Computed values

| crystal | space group | system | theory | κ_l,avg (300 K, phonon BTE, r2SCAN+U) [W/m·K] | smallest eigenvalue of the κ_lat tensor (r2SCAN+U, T = 300 K) [W/m·K] | lattice thermal conductivity anisotropy κ_max/κ_min at room temperature (r2SCAN+U) | r2SCAN+U average phonon linewidth-to-frequency ratio at room temperature [%] | κ_C/(κ_P + κ_C) at room temperature (r2SCAN+U phonon BTE) [%] |
|---|---|---|---|---|---|---|---|---|
| potassium cuprate(III) (KCuO2) | Cmcm, orthorhombic | temperature: 300 | Boltzmann equation in r2SCAN+U | 6.19 | 2.11 | 6.2 | 2.5 | 4.01 |
| NaCuO2 | Cmcm | temperature: 300 | Boltzmann equation in r2SCAN+U | 15.03 | 4.88 | 6.9 | 2.0 | 2.00 |